Within DFT-r2SCAN, a Hf substitutional on Sr (HfSr) in strontium stannate (SrSnO3) (Imma) (1 of 8 replaced) (remark: doubtful) is found to have a substitution energy of 2.65 eV.
A Nb substitutional on Ta (NbTa) in TaSn3S7Se (P3m1) (1 of 4 replaced) was studied in DFT-r2SCAN (remark: doubtful: it includes the strain energy of another functional's geometry), where its substitution energy equals -0.09 eV.